Q: What does RPBE-D3//r2SCAN+rVV10 give for SiH3(NiPr2)(ads) on a-SiO2, OH site density 4.1 /nm² (coverage 0.69 per nm², reacted: split into SiC6H16N (on O) and H (on Si), 1 Si-H bond opened) (remark: the same calculation in r2SCAN+rVV10 missed its lab check; one small patch, and a learned potential made the glass; the surface is metastable, as it has a lower form; other products may be lower)?
A: The ΔE_ads, reactive, from the gas phase (exothermic < 0) is -1.72 eV.

Task: estimate the ωB97M-V//r2SCAN+rVV10 result for CF3COOH/Si(100)-(2×1)-Cl (one Cl bonded to each dimer atom) (coverage 0.85 per nm², reacted: 1 of its O on 1 Si, 1 of its C on 1 Si, inserted into a surface bond, and in the surface 1 Si-Si bond opened) (remark: not checked against measurements; other products may be lower).
Answer: ΔE_ads, reactive, from the gas phase (exothermic < 0) -0.75 eV

Task: estimate the HSE06-D3//r2SCAN+rVV10 result for HF adsorbed on bare amorphous HfO2 (coverage 0.84 per nm², reacted: split into F (on Hf) and H (on O), 1 F-H bond opened) (remark: not checked against measurements; one small patch, and a learned potential made the glass; other products may be lower).
Answer: ΔE_ads, reactive, from the gas phase (exothermic < 0) -2.79 eV